First-principles data

NiFe4Hf5 (No. 123)
functional: DFT-r2SCAN
density of states at the Fermi level: 0.43 per eV per atom

Pt6FeTa2 (No. 12)
functional: DFT-r2SCAN
density of states at the Fermi level: 0.42 per eV per atom

AgPd5P (No. 123)
functional: DFT-r2SCAN
density of states at the Fermi level: 0.38 per eV per atom

AuV8Nb3 (No. 156)
functional: DFT-r2SCAN
density of states at the Fermi level: 1.01 per eV per atom

La4GeP2S (No. 10)
functional: r2SCAN+rVV10
density of states at the Fermi level: 0.15 per eV per atom

In3Pd4Ca (No. 123)
functional: DFT-r2SCAN
density of states at the Fermi level: 0.38 per eV per atom

LaTe2 (No. 28)
functional: r2SCAN+rVV10
density of states at the Fermi level: 0.092 per eV per atom

MnRuGe4 (I4/mcm)
functional: DFT-r2SCAN
density of states at the Fermi level: 0.087 per eV per atom

Pd5Ni2Fe (No. 55)
functional: DFT-r2SCAN
density of states at the Fermi level: 0.62 per eV per atom

Pt2RhNi (No. 139)
functional: DFT-r2SCAN
density of states at the Fermi level: 1.14 per eV per atom

Ga5Ba6 (No. 71)
functional: DFT-r2SCAN
density of states at the Fermi level: 0.39 per eV per atom

TiNiIrZn (I-4m2)
functional: DFT-r2SCAN
density of states at the Fermi level: 0.34 per eV per atom

Ti5YSr4O15 (No. 12)
functional: r2SCAN+U
density of states at the Fermi level: 0.15 per eV per atom

Al2V8Nb (No. 12)
functional: DFT-r2SCAN
density of states at the Fermi level: 0.86 per eV per atom

TaMn2Ga5 (I4/mmm)
functional: DFT-r2SCAN
density of states at the Fermi level: 0.41 per eV per atom

MgYLa2O (No. 123)
functional: r2SCAN+rVV10
density of states at the Fermi level: 0.85 per eV per atom